First-principles data

cubic Nb3Sn, -1% biaxial strain in the (110) plane by PBEsol+DMFT => largest lasting moment of a d shell in the paramagnet 0.180 μB, largest instantaneous moment of a d shell 1.746 μB, mass enhancement of the quasiparticles 1.130
TaVS5 (P-1) by PBEsol+DMFT => largest lasting moment of a d shell in the paramagnet 0.818 μB, largest instantaneous moment of a d shell 1.966 μB, mass enhancement of the quasiparticles 1.680
MgZnMo2N4 (P-3m1), -2.4% uniaxial strain along [0001] by PBEsol+DMFT => largest lasting moment of a d shell in the paramagnet 0.052 μB, largest instantaneous moment of a d shell 1.653 μB
CrNi2Al3 (P4/mmm), -1% biaxial strain in the (001) plane by PBEsol+DMFT (remark: not the ground state) => largest lasting moment of a d shell in the paramagnet 2.416 μB, largest instantaneous moment of a d shell 2.971 μB
FePt6Ni (P4/mmm) by PBEsol+DMFT => largest lasting moment of a d shell in the paramagnet 2.916 μB, largest instantaneous moment of a d shell 3.067 μB
HfTiSSe2Te (Pm), +2.25% shear strain between [001] and [010] by PBEsol+DMFT => largest lasting moment of a d shell in the paramagnet 0.060 μB, largest instantaneous moment of a d shell 1.486 μB, mass enhancement of the quasiparticles 1.087
ZnNi2Br6 (P-31m) by PBEsol+DMFT => largest lasting moment of a d shell in the paramagnet 1.870 μB, largest instantaneous moment of a d shell 1.906 μB
TiW2Al5 (P4/mmm), +1% uniaxial strain along [110] by PBEsol+DMFT => largest lasting moment of a d shell in the paramagnet 0.158 μB, largest instantaneous moment of a d shell 1.579 μB, mass enhancement of the quasiparticles 1.057
ZrFe6Ge4Si2 (P6/mmm) by PBEsol+DMFT => largest lasting moment of a d shell in the paramagnet 0.930 μB, largest instantaneous moment of a d shell 1.896 μB, mass enhancement of the quasiparticles 2.252
Ag3Mn3VS8 (R-3m) by PBEsol+DMFT => largest lasting moment of a d shell in the paramagnet 3.545 μB, largest instantaneous moment of a d shell 3.731 μB
Rb2TiH5 (P4/mmm) by PBEsol+DMFT => largest lasting moment of a d shell in the paramagnet 1.020 μB, largest instantaneous moment of a d shell 1.507 μB
Ca4Hf3RuO12 (P4/mmm) by PBEsol+DMFT => largest lasting moment of a d shell in the paramagnet 1.450 μB, largest instantaneous moment of a d shell 1.933 μB, mass enhancement of the quasiparticles 3.651
Ta2MoSe4Te2 (P3m1), +3% biaxial strain in the (0001) plane by PBEsol+DMFT => largest lasting moment of a d shell in the paramagnet 0.080 μB, largest instantaneous moment of a d shell 1.794 μB, mass enhancement of the quasiparticles 1.020
TiTaNb (P3m1) by PBEsol+DMFT => largest lasting moment of a d shell in the paramagnet 0.183 μB, largest instantaneous moment of a d shell 1.744 μB, mass enhancement of the quasiparticles 1.114
Ir2PtCu (P4/mmm) by PBEsol+DMFT => largest lasting moment of a d shell in the paramagnet 0.010 μB, largest instantaneous moment of a d shell 0.420 μB, mass enhancement of the quasiparticles 1.002
Fe3Pd4 (C2/m) by PBEsol+DMFT => largest lasting moment of a d shell in the paramagnet 2.780 μB, largest instantaneous moment of a d shell 2.931 μB
CoPt3 (P4/nmm) by PBEsol+DMFT => largest lasting moment of a d shell in the paramagnet 1.306 μB, largest instantaneous moment of a d shell 1.799 μB, mass enhancement of the quasiparticles 2.453
PtPd2Au (P4/mmm) by PBEsol+DMFT => largest lasting moment of a d shell in the paramagnet 0.083 μB, largest instantaneous moment of a d shell 0.720 μB, mass enhancement of the quasiparticles 1.076
MoSe3 (Cmcm) by PBEsol+DMFT => largest lasting moment of a d shell in the paramagnet 0.184 μB, largest instantaneous moment of a d shell 1.809 μB, mass enhancement of the quasiparticles 1.102
Ir3Co4 (R3m), -2% uniaxial strain along [1-100] by PBEsol+DMFT => largest lasting moment of a d shell in the paramagnet 0.886 μB, largest instantaneous moment of a d shell 1.657 μB, mass enhancement of the quasiparticles 1.950
CrPd5Te (P4/mmm), at 16 GPa by PBEsol+DMFT => largest lasting moment of a d shell in the paramagnet 4.264 μB, largest instantaneous moment of a d shell 4.362 μB
Mn2FePtPd2 (P4mm), on the lattice of Mn2FePtNi2 by PBEsol+DMFT => largest lasting moment of a d shell in the paramagnet 3.628 μB, largest instantaneous moment of a d shell 3.762 μB
RbRuO3 (R-3m), on the lattice of KRuO3 by PBEsol+DMFT => largest lasting moment of a d shell in the paramagnet 0.261 μB, largest instantaneous moment of a d shell 1.613 μB, mass enhancement of the quasiparticles 1.263
MnSb4 (Fmmm) by PBEsol+DMFT => largest lasting moment of a d shell in the paramagnet 2.825 μB, largest instantaneous moment of a d shell 3.120 μB